Simulation summary

harmonic transition-state theory on r2SCAN+rVV10//rev-vdW-DF2 predicts that the reaction SiH3N(CH3)2* → SiH2N(CH3)2* + H* on Si-terminated NiSi2(111) precovered with 7.8 CO per nm² (1.15 nm² cell) (remark: the same calculation in rev-vdW-DF2 missed its lab check on clean surfaces' barriers; the surface itself rearranges; an adsorbed state may be short-lived; the layer has a lower arrangement that the search missed; the layer is metastable; may be too fast, as any rise to the separated fragments isn't counted) has a log10 of the forward rate constant in s⁻¹ (200 °C) of 4.8, a log10 of the forward rate constant in s⁻¹ (300 °C) of 6.2 and a log10 of the forward rate constant in s⁻¹ (400 °C) of 7.2.
DFT-HSE06 predicts that a scandium-on-germanium substitution in tetragonal germanium oxide (charge 0, spin 1/2, about Cs symmetry, nucleus: O with 2 Ge at 1.95 to 1.97 Å and 1 Sc at 2.16 Å, with the most spin) has a principal ¹⁷O hyperfine value (smallest in size) of 66.5 MHz, a principal ¹⁷O hyperfine value (middle in size) of 69.1 MHz, a principal ¹⁷O hyperfine value (largest in size) of -290 MHz and a core-polarization part of the isotropic ¹⁷O hyperfine coupling of 102 MHz.
ωB97M-V/SMD//B3LYP-D4 predicts that the third transition state of HF2⁻ attack on the silicon nitride model cluster SiF3-NHSiF3 in aqueous solution (Si–N cleavage pathway) (3 further explicit waters, etchant at 1 mol/L, associative path; at this point: Si-F forms and 2 H transfers) has a Si-N Wiberg bond order (bond to the leaving group) of 0.68, an intrinsic atomic orbital charge on the central Si of 1.98 e, an intrinsic atomic orbital charge on the leaving N of -1.21 e and a Si-F Wiberg bond order (forming bond) of 0.11.
DFT-HSE06 predicts that Ca on Ga's site next to Zn on Ga's site in β-Ga2O3 (C2/m) (charge -1, spin 1/2, on the Ga site with 4 O at a mean 1.84 Å and the Ga site with 6 O at a mean 2.00 Å, about C1 symmetry, nucleus: Ga with 4 O at 1.83 to 1.87 Å, 3.43 Å from the atom with the most spin) has a quadrupole coupling eQVzz/h of ⁶⁹Ga of -17.2 MHz, a field-gradient asymmetry η of 0.65, a net spin on the atom (in its Voronoi cell) of -0.001 electrons, a net s spin on the atom (in its PAW sphere) of -0.001 electrons, a net p spin on the atom (in its PAW sphere) of -0.001 electrons and a net d spin on the atom (in its PAW sphere) of 0.001 electrons.
DFT-r2SCAN gives an O atom (bonded to 3 Ga; 3.19 Å from the defect) at an O vacancy holding one H (charge +1; as H on metal; the missing O was bonded to 2 Ga and 1 Zn; nearest metals Ga at 1.7 Å, Zn at 1.8 Å, Ga at 3.0 Å, Zn at 3.3 Å and Ga at 3.5 Å) in amorphous Ga-Zn mixed oxide with a molar Ga-to-Zn ratio of 2:1 (remark: not checked against measurements; a learned potential made the glass; without the cell's charged background, about 0.2 eV higher per unit of positive charge; with the core hole its sign may differ) an initial-state O 1s binding-energy shift (relative to its element's mean in the defect-free film) of -0.15 eV and an initial-state O 1s binding-energy shift (relative to the same atom without the defect) of -0.12 eV.
ωB97X-D3(BJ) predicts that the transition state of the gas-phase protolysis Pt(MeCp)(CH3)(NH2)2 + NH3 → Pt(MeCp)(NH2)3 + CH4 (on the singlet potential energy surface) has a Pt-C distance (breaking bond) of 2.34 Å, a Pt-C Mayer bond order (breaking bond) of 0.44, a H-N distance (breaking bond) of 1.35 Å, a H-N Mayer bond order (breaking bond) of 0.37, a Pt-N distance (forming bond) of 2.05 Å and a Pt-N Mayer bond order (forming bond) of 0.70.
DFT-r2SCAN predicts that a Ga atom (bonded to 4 O; 3.74 Å from the defect) at interstitial H (charge -1; as a hydroxyl; nearest metals In at 2.5 Å, In at 2.5 Å, In at 2.6 Å, In at 2.8 Å and In at 3.2 Å) in amorphous In-Ga mixed oxide with a molar In-to-Ga ratio of 3:1 (remark: such values missed their lab check; a learned potential made the glass; metals trap two of the electrons, and in HSE06 such forms are almost never as stable as charge +1; includes a lasting rearrangement of the glass) has a quadrupole coupling C_Q of ⁷¹Ga of -17.2 MHz and a field-gradient asymmetry η of 0.43.
DFT-HSE06 gives a boron-on-oxygen substitution in sinoite (disilicon dinitride oxide) a distance from the B atom to its nearest neighbour, Si (charge -3) of 1.83 Å and a displacement of the B atom from the lattice site (charge -3) of 0.67 Å.